- elemental silicon (Fd-3m, No. 227), ordered alloy formed by replacing 1 out of every 32 Si atoms with C, Si31C (I-43m), uncharged cell: DFT-PBEsol mean a-axis lattice parameter in terms of the host cell 5.364 Å
- aluminium nitride (P6_3mc, No. 186), ordered alloy formed by replacing 1 out of every 8 Al atoms with C, wurtzite, charge-neutral Al7CN8 supercell, space group P3m1: RPBE mean a-axis lattice parameter in terms of the host cell 3.103 Å, average lattice constant ⟨c⟩ in terms of the host cell 4.832 Å
- gallium(III) arsenide (F-43m, No. 216), ordered alloy formed by replacing 1 out of every 8 As atoms with Sb, Ga8As7Sb (F-43m), uncharged cell: RPBE mean a-axis lattice parameter in terms of the host cell 5.869 Å